DFT results

La2Mn3ZnGe4 (P-4m2) by DFT-r2SCAN → N(E) within ~0.2 eV of EF 0.454 states/eV per atom, spin polarization ratio near the Fermi energy -35.68 %, highest spin magnetic moment among all atomic sites 3.638 μ_B